Calculated properties

Mo(N(CH3)2)4 adsorbed on Mo/Si-terminated tetragonal MoSi2(110) / detailed balance with unit sticking on rev-vdW-DF2 (remark: this method missed its lab check on binding energies) / lg(k_des/s⁻¹) at T = 200 °C -19.5 / lg(k_des/s⁻¹) at T = 300 °C -12.0 / lg(k_des/s⁻¹) at T = 400 °C -6.7
HCN on Ru(10-15) / detailed balance with unit sticking on r2SCAN+rVV10//rev-vdW-DF2 (remark: the same calculation in rev-vdW-DF2 missed its lab check on binding energies) / lg(k_des/s⁻¹) at T = 200 °C -13.8 / lg(k_des/s⁻¹) at T = 300 °C -8.4 / lg(k_des/s⁻¹) at T = 400 °C -4.7
Zn(C2H5)F on Mo(110) / detailed balance with unit sticking on RPBE//rev-vdW-DF2 (remark: the same calculation in rev-vdW-DF2 missed its lab check on binding energies; some starts fell apart, so it may be short-lived) / lg(k_des/s⁻¹) at T = 200 °C 11.7 / lg(k_des/s⁻¹) at T = 300 °C 12.6 / lg(k_des/s⁻¹) at T = 400 °C 13.2
SiCl2* on Si-terminated TiSi2(021) (C49 phase, cell with a < c < b) / detailed balance with unit sticking on rev-vdW-DF2 (remark: this method missed its lab check on binding energies) / lg(k_des/s⁻¹) at T = 200 °C -4.8 / lg(k_des/s⁻¹) at T = 300 °C -1.1 / lg(k_des/s⁻¹) at T = 400 °C 1.5